Calculated properties

DFT-r2SCAN run on diniobium pentoxide (Nb2O5) [Pmmn], (010) slab, 6.5 Å thick film finished: γ_surf = 0.81 J m⁻²